HSE06 run on α-alumina (No. 167), complex formed by an Al monovacancy and F incorporated on the O sublattice, charge -1, spin 1/2, about C1 symmetry, nucleus: O with 3 Al at 1.76 to 1.84 Å, 3.13 Å from the atom with the most spin finished: site-projected net spin of p character (PAW sphere) = 0.019 electrons
PBEsol on HSE06 geometries run on silicon, Ta at a substitutional site, charge 0, spin 1/2, about D2d symmetry, nucleus: Si with 4 Si at 2.36 Å, 6.66 Å from the atom with the most spin, mean of 8 alike (remark: the isotropic part lacks core polarization) finished: ²⁹Si isotropic hyperfine coupling constant = -3.58 MHz, axial component b of the ²⁹Si hyperfine tensor (A∥ = a + 2b) = -0.05 MHz
PBE0-D3(BJ) on r2SCAN+rVV10 geometries run on SiO2 (amorphous), reaction Si-O + HBr → Si-Br + H-O of one molecule with one Si-O bond, mean over 3 typical bonds (remark: the same calculation in r2SCAN+rVV10 missed its lab check on reaction energies; a learned potential made the glass; at some sites the attacked bond doesn't fully break) finished: energy of the product minus that of the free molecule plus the empty glass = 1.18 eV
r2SCAN+rVV10 run on free-standing (001) slab of monoclinic (P21/c) ZrO2 with 6 cation layers, 1×2 cell, bare (remark: the same calculation in HSE06 missed its lab check; the k-mesh can miss a band edge) finished: average bulk-referenced IP of the two surfaces = 7.91 eV
optB88-vdW//rev-vdW-DF2 run on reaction Ru(cymene)(chd)* → Ru(cyclo[CH2CHCHCHCHCH])(cymene)* + H* on Ru(10-11), chd: 1,3-cyclohexadiene, cymene: p-cymene (remark: the same calculation in rev-vdW-DF2 missed its lab check; a lower path, on which other bonds change too, may exist) finished: activation energy (E_a) relative to the adsorbed reactant state = 0.73 eV, transition-state energy relative to the gas-phase reactant = -1.21 eV
scalar-relativistic Hartree-Fock run on isolated neutral He–Pt atom pair, lowest electronic state found, head-on collision, by centre-of-mass energy (remark: not checked against measurements) finished: distance of closest approach at 300 eV = 0.4763 Å, distance of closest approach at 1000 eV = 0.303 Å, distance of closest approach at 3000 eV = 0.1854 Å
r²SCAN run on hydrogen-occupied oxygen vacancy (one H) in amorphous InGaZnO4, charge -1, with H bonded to In at 1.79 Å, and 2.63 Å from the nearest O (remark: a learned potential made the glass; this method's wavenumbers just missed their lab check) finished: highest harmonic vibrational frequency of H = 1520 1/cm, H Bader charge = -0.45 e
CCSD(T) with measured sublimation enthalpies run on reaction Ir(C2H4)2Cp(g) + 5/4 (CH3)3CNH2(g) → Ir(s) + 51/8 C2H4(g) + 5/4 HCN(g) finished: Δ_rH(298 K) = 4.51 eV
rev-vdW-DF2//r2SCAN+rVV10 run on amorphous HfO2 with 6.7×10¹⁴ OH/cm², reaction O-H* + Hf(MeCp)2Me2 → O-Hf(MeCp)Me2* + MeCpH (Hf(MeCp)2Me2 = dimethylbis(methylcyclopentadienyl)hafnium), 1.19 nm² cell (remark: r2SCAN+rVV10 missed its lab check on barriers; a lower path may exist; crowded by its periodic images; one patch of a glass that a learned potential made) finished: activation barrier from the adsorbed state = 1.29 eV, TS energy relative to separated reactants = 0.13 eV
PBEsol run on a-Ta2O5 surface at a coverage of 4.7 OH/nm², band of the bend of OH bonded to two Ta (the higher in wavenumber of 2 such; one mode per cell), 1.3 nm² cell (remark: such values missed their lab check in r2SCAN+rVV10; one small patch, and a learned potential made the glass) finished: harm. freq. = 910 1/cm
r²SCAN run on gallium arsenide, complex formed by C incorporated on the As sublattice and an As-on-Ga antisite defect, charge -1, C3v symmetry, local vibrational mode: the 2nd highest of 2 (remark: the cell may be too small) finished: fraction of the mode's kinetic energy localized on the defect's C atom = 0.95, angular deviation from ⟨111⟩ of the motion of the carbon atom in the defect = 0 degrees
ωB97M-V/SMD//B3LYP-D4 run on the second transition state in the aqueous cleavage of the Si-C bond of Si(OH)3-C(SiH3)3 (a cluster model of SiC or SiCO) by F⁻, 3 further explicit waters, etchant at 1 mol/L, associative path; at this point: Si-C breaks and H transfer finished: Si(central)–C(leaving) Wiberg index = 0.14, central Si atomic charge (IAO) = 1.95 e, net atomic charge of the leaving C from IAO population analysis = -1.52 e
r²SCAN run on tetragonal molybdenum disilicide (No. 139), self-supporting film (orientation (110), thickness 1.13 nm), 5 atomic layers, 300 K, current along [1-10] (remark: not checked against measurements) finished: ballistic electrical conductance per unit transverse length = 5.59 G₀/nm, ballistic conductance per unit cross-sectional area = 0.382 ×10¹⁵ S/m², ballistic conductance per unit area normalised by its bulk value = 3.40, fraction of bulk conductivity at the same constant scattering time = 2.51
ωB97M-V//PBE0-D3(BJ) run on the gas-phase reaction Mo(CH2CHCHCH2)3 → Mo(CH2CHCHCH2)2 + CH2CHCHCH2 (remark: not checked against measurements; unsure, as CCSD(T) disagrees; a ground state's spin is unsure) finished: ΔH_r(T = 298 K) = 153.8 kJ mol⁻¹
LAK on r2SCAN geometries run on amorphous phase of In-Ga-Zn-O with 5:1:3 cation stoichiometry, Zn atom (bonded to 4 O; 3.64 Å from the defect) at an O vacancy holding one H (charge -1; as H on metal; the missing O was bonded to 3 In and 1 Zn; nearest metals In at 1.9 Å, Zn at 2.3 Å, In at 2.3 Å, In at 2.5 Å and In at 3.7 Å) (remark: such values missed their lab check; a learned potential made the glass; it may ionize in a larger cell; metals trap two of the electrons, and in HSE06 such forms are almost never as stable as charge +1) finished: nuclear quadrupole coupling constant C_Q of ⁶⁷Zn = 21.8 MHz
harmonic transition-state theory on RPBE//rev-vdW-DF2 run on surface step CH2CHCH(CH2)O* + O* → CH2CH(O)CHCH* + OH* on the (110) face of molybdenum finished: log10 of the forward rate constant in s⁻¹ at 200 °C, per site at unit coverages = 1.1, log10 of the forward rate constant in s⁻¹ at 300 °C, per site at unit coverages = 3.2, log10 of the forward rate constant in s⁻¹ at 400 °C, per site at unit coverages = 4.7, log10 of the site-normalized backward rate constant in s⁻¹ at unit coverages, 300 °C = 7.4
r2SCAN+rVV10 run on 10-cation-layer free-standing (11-20) slab of hexagonal wurtzite GaN (P63mc), with 1 HF taken up on each face per 29 Å² cell (remark: not checked against measurements) finished: percent change in the distance between cation planes 1 and 2 with respect to the bulk (counting inward from each surface and averaging the two) = -7.2 %, percent change in the distance between cation planes 2 and 3 with respect to the bulk (counting inward from each surface and averaging the two) = 1.7 %, percent change in the distance between cation planes 3 and 4 with respect to the bulk (counting inward from each surface and averaging the two) = -0.6 %, percent change in the distance between cation planes 4 and 5 with respect to the bulk (counting inward from each surface and averaging the two) = 0.1 %, percent change in the distance between cation planes 5 and 6 with respect to the bulk (counting inward from each surface and averaging the two) = -0.1 %
r2SCAN+rVV10 run on Cu3Au surface alloy on Cu(100), confined to the top layer (remark: the added element's arrangement is assumed) finished: work function φ = 4.79 eV
LDA run on polar orthorhombic (Pca21) Hf0.5Zr0.5O2 with Be on 3.12% of the cation sites and compensating vacancies on 1.56% of the O sites, stress-free, one quasi-random Zr16Hf15BeO63 cell, uniform polarization reversal with oxygen crossing the cation planes, through Pbcm (remark: the same calculation in r2SCAN+rVV10 missed its lab check; real films switch at far lower fields) finished: theoretical intrinsic coercivity from the steepest slope of the polarization-reversal path, forward = 15.1 MV/cm, homogeneous-switching coercive field from the path's steepest slope, backward = 15.2 MV/cm
TASK on r2SCAN+rVV10 geometries run on short-circuited Mo(110)/ZrO2(001)/Mo(110) capacitor with a polar Pca2_1 film, 6 cation planes thick, bcc Mo strained to fit the film, abrupt single-domain model, polarization counted from cubic fluorite (remark: not checked against measurements; the film is so thin that its interfaces distort its middle) finished: electric field in the film perpendicular to the interfaces (positive in the polarisation direction) = -0.8 MV/cm
r2SCAN+rVV10 run on proton bound to O at the head-to-tail 90° domain wall on (011) in polar orthorhombic (Pca21) HfO2, a twin that exchanges b and c, by the operation (a,c,b), charge +1, defect at (0.25, 0.75, 0.75) of the non-polar parent's cell, 3-fold O site, one defect per 74 Å² of wall, wall moving with oxygen staying in its cation tetrahedron (remark: not checked against measurements; the periodic cell distorts the wall's potential step; the wall slides freely from some places; uncorrected for its images' field, which can attract the wall) finished: ΔE_barrier for the DW to pass the defect, overall, easier direction = 0.406 eV, E_a for domain-wall motion past the defect (overall, hard direction) = 0.664 eV
rev-vdW-DF2 with spin-orbit coupling run on AbBcBbA BcCaCcB-stacked bilayer MoSi2N4 with parallel layer orientation, sites lettered from the bottom, anions in capitals, doped by two symmetric gates, carriers at 300 K, atoms held fixed (remark: not checked against measurements) finished: share of the conduction electrons in layer 1 from the bottom at n_2D = 0.3×10¹³ cm⁻² = 0.05, share of the conduction electrons in layer 2 from the bottom at n_2D = 0.3×10¹³ cm⁻² = 0.95, share of the conduction electrons in layer 1 from the bottom at n_2D = 1×10¹³ cm⁻² = 0.25, share of the conduction electrons in layer 2 from the bottom at n_2D = 1×10¹³ cm⁻² = 0.75, share of the conduction electrons in layer 1 from the bottom at n_2D = 3×10¹³ cm⁻² = 0.40, share of the conduction electrons in layer 2 from the bottom at n_2D = 3×10¹³ cm⁻² = 0.60
PBE0-D3(BJ) run on gaseous VEt4 finished: permanent dipole moment = 0.01 D, HOMO energy level = -6.05 eV, calculated HOMO–LUMO gap = 4.31 eV, E_ZPVE = 664.3 kJ mol⁻¹, molar entropy under standard conditions of pressure, 298 K = 533 J/(mol K), harmonic frequency of the mode with the highest IR intensity = 3022 1/cm
ωB97M-V//ωB97X-D3(BJ) run on gaseous SiFBr2, name: dibromofluorosilyl radical finished: adiabatic ionisation energy = 7.84 eV
rev-vdW-DF2//r2SCAN+rVV10 run on W(110) (clean surface), reaction Hf(OiPr)4 → Hf(OiPr)3* + OiPr* (Hf(OiPr)4 = tetraisopropoxohafnium) at a full inhibitor layer of acetylacetone (enol) (bound by Hacac → C5H7O2* + ½ H2; 2.7 per nm²), less one molecule per cell,, 1.48 nm² cell (remark: not checked against measurements; a higher saddle may lie on the way; from a constrained structure, not a true saddle) finished: TS energy relative to separated reactants = -0.77 eV, activation barrier from the adsorbed state = 0.17 eV, shift of the transition-state energy by the inhibitor, inhibited less uninhibited surface, each at its best site = 2.13 eV
RPBE//rev-vdW-DF2 run on surface decomposition of SiCl3F* to SiCl3* + F* on the Si termination of CoSi2(111) finished: transition-state energy relative to the gas-phase reactant = 1.73 eV
PBEsol run on diffusion of the Ru self-interstitial along the Σ7 (321)[-111] symmetric tilt grain boundary in CsCl-type RuAl (remark: not checked against measurements) finished: migration barrier along [-111] = 0.41 eV
transition-state theory on r2SCAN+rVV10 run on clean GaAs(110), reaction Zn (adatom) + Ga (top layer) → Zn (top layer) + Ga (adatom) (an adatom's exchange into the top layer), 1.35 nm² cell (remark: not checked against measurements) finished: log10 of the rate coefficient for crossing the barrier, in s⁻¹, at 400 °C = 4.5, log10 of the rate coefficient for crossing the barrier, in s⁻¹, at 550 °C = 6.0, log10 of the rate coefficient for crossing the barrier, in s⁻¹, at 700 °C = 7.1
scalar-relativistic LDA run on isolated neutral Sn–Ba atom pair, lowest electronic state found, relative to the separate atoms (remark: not checked against measurements) finished: interaction energy ΔE_int at 1.4 Å = 65.57 eV, interaction energy ΔE_int at 1.5 Å = 45.47 eV, interaction energy ΔE_int at 1.6 Å = 31.29 eV, interaction energy ΔE_int at 1.8 Å = 14.18 eV, interaction energy ΔE_int at 2 Å = 5.715 eV, interaction energy ΔE_int at 2.2 Å = 1.627 eV
DD-PBE0 run on Cl on O's site in amorphous In-Zn oxide (In:Zn = 1:1), at an O site originally bonded to Zn at 1.93 Å, In at 2.11 Å, In at 2.13 Å, In at 2.62 Å, Fermi level at the conduction band minimum, against ½Cl2 and ½O2 (remark: a learned potential made the glass; not checked against measurements; one site in one model; includes a lasting rearrangement of the glass) finished: formation energy at charge +1 = 0.93 eV
PBEsol run on hexagonal tantalum nitride (No. 187), random vacancies on the N sublattice, 11.8 per 100 lattice sites, or 24% of the N sites finished: crystal density = 15.1 g/cc, volume change relative to the perfect crystal with the same number of lattice sites (uncertainty at least 0.5 percentage points) = -0.9 %
LAK on r2SCAN geometries run on amorphous phase of In-Ga-Zn-O with 2:1:1 cation stoichiometry, Ga atom (bonded to 4 O; 3.89 Å from the defect) at an O vacancy holding one H (charge -1; as H on metal; the missing O was bonded to 1 In, 1 Ga and 1 Zn; nearest metals In at 2.2 Å, In at 2.6 Å, Ga at 3.3 Å, Zn at 3.6 Å and Ga at 3.8 Å) (remark: such values missed their lab check; a learned potential made the glass; it may ionize in a larger cell; metals trap two of the electrons, and in HSE06 such forms are almost never as stable as charge +1; includes a lasting rearrangement of the glass) finished: gallium-71 quadrupolar coupling C_Q = -19.4 MHz